Computed values

According to r²SCAN, Pr2SnS5 (space group Pbam, no. 55) (temperature: 600 K) has an ω at 50% κph accumulation (100 nm grains) of 70 cm⁻¹ and an ω at 90% κph accumulation (100 nm grains) of 168 cm⁻¹.